Calculated properties

Formula & Space group & Functional & Static relative permittivity \\
\hline
3R-ZrCl₂ & - & r²SCAN+D4 & 9.1 \\
Cs₃PO₄ & #62 & r2SCAN & 8.5 \\
RbBeAs & #12 & HSE06 & 9.5 \\
RbNa₃Mg₄F₁₂ & #63 & r2SCAN & 8.4 \\